DFT results

bixbyite Sc$_2$O$_3$, Al substituting for Sc paired with interstitial H, q = +1, point group C1 | r2SCAN meta-GGA | H–O bond length at the defect 0.991 angstrom | H···O distance from the defect H atom to the nearest acceptor it points toward 1.747 angstrom | average distance between the defect Al atom and 2 neighboring O atoms 1.915 angstrom | total spin magnetic moment 0 Bohr magnetons
tetragonal SrTiO3 (I4/mcm), Na on Sr's site next to interstitial H, charge 0, C1 but nearly Cs symmetry | PBEsol at r2SCAN's lattice (remark: the perfect host has unstable modes in r2SCAN) | H–O bond length at the defect 0.978 angstrom | H···O distance from the defect H atom to the nearest acceptor it points toward 2.209 angstrom